Al15Si8BiSe8 (C2) / r2SCANh / computed SOC-corrected band gap: 1.49 eV / density: 3.22 g cm⁻³ / energy relative to competing phases: 116 meV/atom
Be₁₆Ge₈Si₈P₃₁N (P1) / r2SCANh / computed SOC-corrected band gap: 1.61 eV / density: 2.99 g cm⁻³ / energy relative to competing phases: 36 meV/atom
Lu₁₅GaO₁₆Se₈ (Cm) / r2SCANh / computed SOC-corrected band gap: 2.39 eV / density: 9.27 g cm⁻³ / energy relative to competing phases: 44 meV/atom
ordered AlSb₀.₁₂₅As₀.₈₇₅ (F4̄3m) / HSE06 hybrid DFT / computed SOC-corrected band gap: 1.51 eV / density: 3.78 g cm⁻³ / energy relative to competing phases: 19 meV/atom
HoGa₃₁O₄₈ (holmium gallium oxide) (P1) / r2SCANh (remark: 4f levels left out) / computed SOC-corrected band gap: 4.19 eV
Bi7GaTi16O44 (P1) / r2SCANh / computed SOC-corrected band gap: 3.45 eV / density: 6.06 g cm⁻³ / energy relative to competing phases: 28 meV/atom
ordered LaGa₀.₁₂₅Al₀.₈₇₅O₃ (Pm3̄m) / HSE06 hybrid DFT / computed SOC-corrected band gap: 4.85 eV / density: 6.70 g cm⁻³ / energy relative to competing phases: 13 meV/atom
BiCu₁₆Al₁₅Se₁₆S₁₆ (C2) / r2SCANh / computed SOC-corrected band gap: 1.84 eV / density: 4.36 g cm⁻³ / energy relative to competing phases: 29 meV/atom
LaGd3Mo6O24 (P1) / HSE06 hybrid DFT / computed SOC-corrected band gap: 4.77 eV
Ca₁₅MgGe₁₆N₃₂ (I4̄) / r2SCANh / computed SOC-corrected band gap: 3.96 eV / density: 4.47 g cm⁻³ / energy relative to competing phases: 20 meV/atom
Sc₁₈Mo₂O₃₀(SO₆) (P3̄) / r2SCANh / computed SOC-corrected band gap: 3.30 eV / density: 4.27 g cm⁻³ / energy relative to competing phases: 68 meV/atom
Mg₈Hg₃BeSe₁₂ (magnesium mercury beryllium selenide) (P1) / HSEsol / computed SOC-corrected band gap: 2.31 eV / density: 4.75 g cm⁻³ / energy relative to competing phases: 40 meV/atom
Mg₃Cd₈Zn₄SnTe₁₆ (I4̄) / HSEsol / computed SOC-corrected band gap: 0.79 eV / density: 5.37 g cm⁻³ / energy relative to competing phases: 43 meV/atom
Ag8Cd3Zn12BeGa8S32 (P1) / r2SCANh / computed SOC-corrected band gap: 2.77 eV / density: 4.45 g cm⁻³ / energy relative to competing phases: 13 meV/atom
NaY₁₈Cu₅Si₆S₄₂ (R3) / r2SCANh / computed SOC-corrected band gap: 2.77 eV / density: 3.95 g cm⁻³ / energy relative to competing phases: 19 meV/atom
ordered In₀.₈₇₅Al₀.₁₂₅Sb (F4̄3m) / HSE06+D3 / computed SOC-corrected band gap: 0.59 eV / density: 5.74 g cm⁻³ / energy relative to competing phases: 8 meV/atom